DFT results

| Crystal | Space group | System | Theory | Remark | Result |
|---|---|---|---|---|---|
| 3C-carborundum | F-43m | Er at the C position, charge state +3, off-site Er (interstitial–vacancy-like), free-carrier scattering neglected, defect concentration 1×10²⁰ cm⁻³ | PBEsol (partly with r²SCAN force constants) + T-matrix and Boltzmann transport | the same calculation in r2SCAN missed its lab check on dopants that give free carriers; from a small supercell, whose images affect the defect strongly | mean phonon-defect scattering rate from the mass change alone (2 THz) 3.7 ns⁻¹; mean phonon-defect scattering rate from the mass change alone (3 THz) 47 ns⁻¹; mean phonon-defect scattering rate from the mass change alone (4 THz) 630 ns⁻¹; mean phonon-defect scattering rate from the mass change alone (6 THz) 130 ns⁻¹; mean phonon-defect scattering rate from the mass change alone (8 THz) 67 ns⁻¹; mean phonon-defect scattering rate from the mass change alone (12 THz) 93 ns⁻¹ |
| C | Fd-3m | Si on C's site, neutral, 1e20 defects/cm³ | PBEsol (partly with r²SCAN force constants) + T-matrix and Boltzmann transport | the same calculation in r2SCAN missed its lab check | mean phonon-defect scattering rate from the mass change alone (4 THz) 0.088 ns⁻¹; mean phonon-defect scattering rate from the mass change alone (6 THz) 0.52 ns⁻¹; mean phonon-defect scattering rate from the mass change alone (8 THz) 2.1 ns⁻¹; mean phonon-defect scattering rate from the mass change alone (12 THz) 26 ns⁻¹; mean phonon-defect scattering rate from the mass change alone (16 THz) 98 ns⁻¹; mean phonon-defect scattering rate from the mass change alone (24 THz) 56 ns⁻¹ |
| zincblende GeSi | - | Se_Ge, ordered model, charge +2, no free-carrier scattering, 1e20 defects/cm³ | PBEsol (partly with r²SCAN force constants) + T-matrix and Boltzmann transport | the same calculation in r2SCAN missed its lab check on dopants that give free carriers; from a small supercell, whose images affect the defect strongly; the real, disordered material conducts heat much less well | mean phonon-defect scattering rate from the mass change alone (0.5 THz) 9.2e-05 ns⁻¹; mean phonon-defect scattering rate from the mass change alone (1 THz) 0.0017 ns⁻¹; mean phonon-defect scattering rate from the mass change alone (1.5 THz) 0.011 ns⁻¹; mean phonon-defect scattering rate from the mass change alone (2 THz) 0.067 ns⁻¹; mean phonon-defect scattering rate from the mass change alone (3 THz) 0.81 ns⁻¹; mean phonon-defect scattering rate from the mass change alone (4 THz) 0.71 ns⁻¹ |
| zincblende BP | F-43m | Hf_B, charge +1, Hf relaxed off the site, no free-carrier scattering, 1e20 defects/cm³ | HSE06 (partly with r²SCAN force constants) + T-matrix and Boltzmann transport | the same calculation in r2SCAN missed its lab check on dopants that give free carriers; from a small supercell, whose images affect the defect strongly | mean phonon-defect scattering rate from the mass change alone (1.5 THz) 1.4 ns⁻¹; mean phonon-defect scattering rate from the mass change alone (2 THz) 5.9 ns⁻¹; mean phonon-defect scattering rate from the mass change alone (3 THz) 120 ns⁻¹; mean phonon-defect scattering rate from the mass change alone (4 THz) 730 ns⁻¹; mean phonon-defect scattering rate from the mass change alone (6 THz) 81 ns⁻¹; mean phonon-defect scattering rate from the mass change alone (8 THz) 71 ns⁻¹ |
| bixbyite In2O3 | - | Al_In, S6-symmetric In site, neutral, 1e20 defects/cm³ | PBEsol (partly with r²SCAN force constants) + T-matrix and Boltzmann transport | the same calculation in r2SCAN missed its lab check | mean phonon-defect scattering rate from the mass change alone (0.5 THz) 0.0097 ns⁻¹; mean phonon-defect scattering rate from the mass change alone (1 THz) 0.15 ns⁻¹; mean phonon-defect scattering rate from the mass change alone (1.5 THz) 0.70 ns⁻¹; mean phonon-defect scattering rate from the mass change alone (2 THz) 2.2 ns⁻¹; mean phonon-defect scattering rate from the mass change alone (3 THz) 16 ns⁻¹; mean phonon-defect scattering rate from the mass change alone (4 THz) 33 ns⁻¹ |
| α-Al2O3 | R-3c | C_O, charge -1, 1 unpaired electron, no free-carrier scattering, 1e20 defects/cm³ | PBEsol (partly with r²SCAN force constants) + T-matrix and Boltzmann transport | the same calculation in r2SCAN missed its lab check on dopants that give free carriers; leaves out scattering by the defect's spin or reorientation | mean phonon-defect scattering rate from the mass change alone (2 THz) 0.0017 ns⁻¹; mean phonon-defect scattering rate from the mass change alone (3 THz) 0.0083 ns⁻¹; mean phonon-defect scattering rate from the mass change alone (4 THz) 0.026 ns⁻¹; mean phonon-defect scattering rate from the mass change alone (6 THz) 0.14 ns⁻¹; mean phonon-defect scattering rate from the mass change alone (8 THz) 0.30 ns⁻¹; mean phonon-defect scattering rate from the mass change alone (12 THz) 6.7 ns⁻¹ |
| zincblende GaP | - | Mo_Ga, charge -1, no free-carrier scattering, 1e20 defects/cm³ | HSE06 (partly with r²SCAN force constants) + T-matrix and Boltzmann transport | the same calculation in r2SCAN missed its lab check on dopants that give free carriers; from a small supercell, whose images affect the defect strongly | mean phonon-defect scattering rate from the mass change alone (0.5 THz) 0.0013 ns⁻¹; mean phonon-defect scattering rate from the mass change alone (1 THz) 0.024 ns⁻¹; mean phonon-defect scattering rate from the mass change alone (1.5 THz) 0.17 ns⁻¹; mean phonon-defect scattering rate from the mass change alone (2 THz) 0.98 ns⁻¹; mean phonon-defect scattering rate from the mass change alone (3 THz) 14 ns⁻¹ |
| zinc-blende GaAs | F-43m | C on Ga's site, neutral, 1 unpaired electron, 1e20 defects/cm³ | HSE06 (partly with r²SCAN force constants) + T-matrix and Boltzmann transport | the same calculation in r2SCAN missed its lab check; leaves out scattering by the defect's spin or reorientation; the change in the bonds probably reaches beyond the atoms calculated; from a small supercell, whose images affect the defect strongly | mean phonon-defect scattering rate from the mass change alone (0.5 THz) 0.0070 ns⁻¹; mean phonon-defect scattering rate from the mass change alone (1 THz) 0.12 ns⁻¹; mean phonon-defect scattering rate from the mass change alone (1.5 THz) 0.73 ns⁻¹; mean phonon-defect scattering rate from the mass change alone (2 THz) 4.0 ns⁻¹; mean phonon-defect scattering rate from the mass change alone (3 THz) 35 ns⁻¹; mean phonon-defect scattering rate from the mass change alone (4 THz) 13 ns⁻¹ |